Calculated properties

Task: estimate the DFT (PBEsol) result for Nb4Ni (Fmmm).
Answer: volume per atom 16.1 A^3/atom